Computed values

InAl2As3 (space group No. 9), n-type carriers
functional: HSE06 + SOC
(S²σ/τ)_max at room temperature: 13 ×10¹⁰ W/(m K² s)
(S²σ/τ)_max at T = 600 K: 43 ×10¹⁰ W/(m K² s)
(S²σ/τ)_max at T = 900 K: 82 ×10¹⁰ W/(m K² s)

InGa4Sb5 (space group No. 160), valence-band holes
functional: HSE06 + SOC
peak relaxation-time-normalized power factor at 600 K with S at least 100 μV K⁻¹ in absolute value: 6.1 ×10¹⁰ W/(m K² s)
peak relaxation-time-normalized power factor at 900 K with S at least 100 μV K⁻¹ in absolute value: 12 ×10¹⁰ W/(m K² s)